Computed values

SevenNet-0 (machine-learned potential) predicts that tetragonal intermetallic PdPtAgAl (#139) has a formation energy of -0.67 eV per atom.